{"formula": "Zr3TiAu4Al4", "sg": "C2/m", "xc": "r²SCAN", "Ti–neighbour distance averaged over the 14 closest atoms [Å]": 2.981, "Zr–neighbour distance averaged over the 14 closest atoms [Å]": 3.041}